r2SCAN+rVV10 gives Lu4O5Se [P-3m1] a cell volume per atom of 14 A^3/atom.